DFT results

- CdBaSeTe in No. 160: PET-MAD-S 1.6 (machine-learned potential) elastic tensor component C11 47.35 GPa, elastic tensor component C12 50.02 GPa, elastic tensor component C13 32.28 GPa, elastic tensor component C33 64.86 GPa, elastic tensor component C44 11.26 GPa
- Ti2GaCuS6 in No. 146: MACE-MPA-0 (machine-learned potential) elastic tensor component C11 122.5 GPa, elastic tensor component C12 57.32 GPa, elastic tensor component C13 47.11 GPa, elastic tensor component C33 119.1 GPa, elastic tensor component C44 3.99 GPa